compound & case & functional & remark & result \\
\hline
atomic H adsorbed on Ru(10-15) precovered with 1.2 cymene per nm² & 1.69 nm² cell, cymene: p-cymene & r2SCAN+rVV10//rev-vdW-DF2 & the same calculation in rev-vdW-DF2 missed its lab check on clean surfaces & formation energy w.r.t. H2 gas -1.08 eV \\
SiH2I adsorbed on Si-terminated tetragonal MoSi2(112) precovered with 4.0 N(CH3)2 per nm² & 1.24 nm² cell & r2SCAN+rVV10//rev-vdW-DF2 & the same calculation in rev-vdW-DF2 missed its lab check on clean surfaces & ΔE_f (vs. SiH4(g), HI(g), H2(g)) -1.29 eV; weakening of adsorption relative to the clean surface (positive if weaker) 0.53 eV \\